crystal  case  functional  remark  net Rh loading per cycle at T = 100 °C [atoms/nm²]  net Rh loading per cycle at T = 200 °C [atoms/nm²]  net Rh loading per cycle at T = 300 °C [atoms/nm²]  net Rh loading per cycle at T = 400 °C [atoms/nm²]
RhCp(cod)/H2O thermal ALD process for Rh on Rh(211)  doses: 10 Pa for 2 s then 100 Pa for 10 s, with 5 s purges, cod: 1,5-cyclooctadiene  a mean-field microkinetic model on RPBE//rev-vdW-DF2 (worse than guessing on published processes)  this model missed its lab check; every site acts as a step edge in the model; the precursor already loosens a ligand as it lands; the model has no sink for the precursor's carbon, so any that stays limits growth; no growth of Rh; that may be false, as this functional puts deposition too far uphill  0.00  0.00  0.0051  0.0093